DFT results

Formula  Symmetry  System  Method  Remark  Result
orthorhombic Ti2ZrH3  Ama2, #40  neutral Ti on the Zr site, 24-site supercell  LDA  -  density of states N(E) averaged over approximately E_F ± 0.4 eV 0.678 states/eV per atom
monoclinic lutetium tantalate  P2/c, #13  -  PBE  -  calculated E_g 4.34 eV
orthorhombic HfSnS3  Pnma, #62  (010) slab, film thickness 5.5 Å  PBEsol  -  valence band maximum below the vacuum level 5.66 eV
orthorhombic lanthanum monosilicide  Cmcm, #63  Zr on the La site (15-fold site), dopant: Zr, 25%  LAK  -  density of states N(E) averaged over approximately E_F ± 0.4 eV 0.614 states/eV per atom
tetragonal SnZrO4  I41/a, #88  -  MACE-MPA-0 (machine-learned potential)  doubtful: the cell and its end members may not have kept one structure  mixing energy relative to SnO2 and ZrO2 in the P42/nmc structure -16.03 meV atom⁻¹
orthorhombic InCuAgPt  Pmmm, #47  Zn on the Pt site, dopant: Zn, 25%  LDA  doubtful: the k-mesh, or the interpolation on it, may be too coarse  density of states N(E) averaged over approximately E_F ± 0.4 eV 0.333 states/eV per atom
trigonal Cu3AgTa2  P3m1, #156  neutral Ta on the Ag site, vs. pure elements, 24 atoms/cell  MACE-MPA-0 (machine-learned potential)  -  defect formation enthalpy ΔH_f 0.91 eV
LiSc2Pt  Fm-3m  (110) surface, 9.2 Å film  r2SCAN  -  density of states N(E) averaged over approximately E_F ± 0.2 eV 0.987 states/eV per atom
tetragonal Ba2AsSbO6  P4/mmm, #123  -  PBEsol  -  density of states N(E) averaged over approximately E_F ± 0.4 eV 0.105 states/eV per atom
orthorhombic Zn2CdO3  Imm2, #44  (010) slab, film thickness 10.2 Å  PBE  -  average nearest-neighbor distance 1.984 Å; z_max − z_min of the slab's atomic positions 8.715 Å; shortest interatomic contact 1.880 Å
Mg3ZnS2Te2  Cmm2  neutral Te vacancy, 32-atom cell, from the pure elements  LDA  doubtful: it includes the strain energy of another functional's geometry  defect formation enthalpy ΔH_f 3.15 eV
trigonal GaInSbAs  P3m1, #156  neutral In vacancy, vs. pure elements, 36 atoms/cell  PBE  -  defect formation enthalpy ΔH_f 2.65 eV
trigonal ordered CdS0.5Se0.5  P3m1, #156  -  HSE06  -  calculated widest band gap in the vicinity of the Fermi level 1.849 eV; calculated E_LUMO − E_HOMO 1.849 eV
tantalum(IV) sulfide  -  P on the S site in a sheet, site fraction 1/24  PBE  -  density of states N(E) averaged over approximately E_F ± 0.4 eV 0.427 states/eV per atom
orthorhombic ordered W0.5Mo0.5S2  Pmmn, #59  sheet, 2L  PBE+D3(BJ)  -  cleaving energy 0.56 J/m²
monoclinic Cd2Zn2MgO5  Cm, #8  -  PBE+D3(BJ)  doubtful: it includes the strain energy of another functional's geometry  mixing energy relative to MgZn4O5 and MgCd4O5 in the Cm structure 8.113 meV atom⁻¹